Calculated properties

1. cubic Ir1 Ni1 Sn1 Zn1 [F-43m]: r²SCAN density of states at the Fermi energy 0.58 per eV per atom
2. monoclinic Ag1 Au1 Bi1 Te3 [P2_1/m]: r2SCAN+rVV10 density of states at the Fermi energy 0.43 per eV per atom
3. tetragonal Au1 Ga4 La2 Pt3 [P-4m2]: r²SCAN density of states at the Fermi energy 0.60 per eV per atom
4. Pd5CuIn2 [Pbam]: r²SCAN density of states at the Fermi energy 0.29 per eV per atom